DFT results

hexagonal lanthanum sesquioxide, (Si_La–H_i) defect complex, charge +1, spin 1/2, about C1 symmetry, nucleus: La with 7 O at 2.34 to 2.80 Å, 3.85 Å from the atom with the most spin | DD-PBE0 on HSE06 geometries (remark: hardly checked against measurements for such a metal; this charge is never the stable one; probably depends on the cell's size; the orbital term is left out, and may be large; the isotropic part lacks core polarization) | ¹³⁹La Fermi contact hyperfine coupling 24.2 MHz | b(¹³⁹La) (A∥ = a_iso + 2b) -0.37 MHz